First-principles data

* Sc4InN5 (space group C2/m), +2% biaxial strain in the (001) plane: DFT-r2SCAN (remark: doubtful) ΔE vs. the undeformed cell 11.43 meV atom⁻¹